Calculated properties

When barium nickel indium oxide (BaNiInO₄) (P2₁) is calculated with r2SCAN+U, the magnetic moment is 0.00 μB/atom. When silver zinc indium sulfide (AgZn₂InS₄) (P-3m1) is calculated with r2SCAN+rVV10, the magnetic moment is 0.00 μB/atom. When KCu₂Cl₄F (P2₁/c) is calculated with r2SCAN+rVV10, the magnetic moment is 0.00 μB/atom. We ran r2SCAN on calcium copper nickel nitride (Ca₂CuNiN₂) (P4₂/mnm) and found that its magnetic moment is 0.17 μB/atom. When intermetallic FeAl₂ (P4/mmm) is calculated with r2SCAN, the magnetic moment is 0.00 μB/atom. When bismuth manganese tin sulfide (Bi₂MnSnS₆) (Pc) is calculated with r2SCAN+rVV10, the magnetic moment is 0.00 μB/atom. We ran r2SCAN+rVV10 on rhodium tantalum molybdenum oxide (RhTaMoO₇) (P6₃mc) and found that its magnetic moment is 0.00 μB/atom. When intermetallic BaSc₂Sn₃ (Pmma) is calculated with r2SCAN, the magnetic moment is 0.00 μB/atom. When SnMoO4 (I41md) is calculated with r2SCAN+U, the magnetic moment is 0.33 μB/atom. When CrHfNSe₂ (P-1) is calculated with r2SCAN+rVV10 (remark: the magnetic order is undecided), the magnetic moment is 0.60 μB/atom. We ran r2SCAN on NaLi₄Sc₆Cr₃O₆(CO₃)₁₀ (P-3) (remark: the magnetic order is undecided) and found that its magnetic moment is 0.05 μB/atom. We ran r2SCAN on potassium niobium selenide (KNbSe₂) (P6₃/mmc) and found that its magnetic moment is 0.00 μB/atom. When aluminum silicide (AlSi) (P-3) is calculated with r2SCAN, the magnetic moment is 0.00 μB/atom. When Ti₂GeO₂ (P6₃/m) is calculated with r2SCAN (remark: the magnetic order is undecided), the magnetic moment is 0.06 μB/atom. When rubidium copper cobalt oxide (RbCuCoO₂) (P-42₁m) is calculated with r2SCAN+U, the magnetic moment is 0.00 μB/atom. When bismuth ruthenium oxide (BiRu₂O₅) (Pnma) is calculated with r2SCAN+rVV10, the magnetic moment is 0.00 μB/atom.